Computed values

- Pb2CdSnSe4 in R-3m, No. 166: hybrid DFT (HSE06) volume 27.2 Å³ per atom
- Sc2Te3 in C2/c, No. 15, at 6 GPa: DFT (r2SCAN) calculated band gap 0.00 eV
- MgCd2HgO4 in R3m, No. 160: PBE0+SOC calculated smallest direct gap 1.423 eV
- MgLiCuSnS4 in I-4, No. 82, +2% biaxial strain in the (001) plane: DFT (PBEsol) lowest optical phonon at the zone centre (negative if imaginary) 81.03 cm⁻¹